Simulation summary

Q: What does HSE give for CuSnY (space group P6₃mc)?
A: The cell volume per atom is 22 Å³/atom.